MACE-MPA-0 (machine-learned potential) gives GaV₆Ge (No. 200) (+2% (001) biaxial strain) a volume of 13.7 A^3/atom. PBEsol predicts that Ga₂InYN₄ (No. 10) (constrained to the YInAl₂N₄ lattice) has a mean nearest-neighbor separation of 2.147 Å and a mean Ga-site bond distance (CN = 6) of 2.134 Å. r2SCAN predicts that AlGaSc₂O₆ (No. 187) has an average electron effective mass of 0.58 mₑ. PBE gives Nb₂AsP (No. 44) (+1% (001) biaxial strain) an elastic strain energy of 3.362 meV atom⁻¹ and a mean in-plane stress σ_∥ (positive = tensile) of 3.218 GPa. PBE gives Nb₂O₅ (No. 59) a theoretical density of 4.420 g cm⁻³, a mean nearest-neighbor separation of 1.848 Å, a lattice parameter a of 3.832 Å, a unit-cell edge length b of 12.94 Å, a length of lattice vector c of 4.028 Å and a d_min(Nb–any atom) of 1.759 Å. Experimentally, Nb2O5 (phase not stated) has a density of 4.47 g/cm³ (given as specific gravity). LDA predicts that B₃N₂Sb (No. 194) has a calculated energy band gap of 0.00 eV. PBE+U predicts that Cr₂LaBa₃O₈ (No. 38) has a largest on-site spin moment of 2.900 Bohr magnetons. WC predicts that AlGaPAs (No. 25) (uniaxial strain ε = -1.6% along [010]) has a calculated energy band gap of 0.99 eV. PBE predicts that NiCoGe₂ (No. 31) (+1% (001) biaxial strain) has a volume of 13.6 A^3/atom. PBEsol gives Sn₂Sb₂Se₅ (No. 8) (+0.8% (001) biaxial strain) a mean in-plane stress σ_∥ (positive = tensile) of 0.769 GPa. PBE predicts that B2 MgLa (No. 221) (+0.5% (110) biaxial strain) has a theoretical density of 4.313 g cm⁻³, a mean nearest-neighbor separation of 3.435 Å, a minimum distance from Mg to its nearest neighbors of 3.435 Å, a largest Mg–ligand distance in the first coordination shell of 3.451 Å and a strain perpendicular to the (110) plane of -0.223 %. PBE predicts that Ga₃Al₅Au₄ (No. 111) has a heat of formation of -0.36 eV atom⁻¹. HSEsol predicts that a nanosheet of Bi₂Sb₂SeS₂Te₃ has a calculated energy band gap of 0.94 eV. RPBE gives MgCu2-type Pd₂Ba (+2.4% (001) biaxial strain) a volume of 23.3 A^3/atom. PBEsol gives InPdSi (No. 107) a volume of 17.5 A^3/atom. PBEsol+U gives Nb₂FeAlBa₄O₁₂ (No. 38) a magnetic moment per atom of 0.25 μB per atom.